Simulation summary

formula & system & theory & remark & segregation energy from the same sort of site in bulk NiAl (negative if bound) at the most stable site [eV] \\
\hline
interstitial N at the Σ5 (210)[001] symmetric tilt grain boundary in CsCl-type NiAl & 1.36 solute atoms per nm² & DFT-r2SCAN & not checked against measurements & -1.76 \\